Ir(CH₂CHCH₂)(CO)₃* fragmentation step giving Ir(CO)₃* + CH₂CHCH₂* on an Ir(100) slab by harmonic transition-state theory on r2SCAN+rVV10//rev-vdW-DF2 (remark: the same calculation in rev-vdW-DF2 missed its lab check on barriers; it probably has a faster way to split) → log10 of the forward rate constant in s⁻¹ (200 °C) 9.3, log10 of the forward rate constant in s⁻¹ (300 °C) 10.0, log10 of the forward rate constant in s⁻¹ (400 °C) 10.5, log10 of the backward rate constant in s⁻¹ (300 °C, per site at unit coverages) 4.8, log10 of the reaction probability per collision from the gas (300 °C) 0.0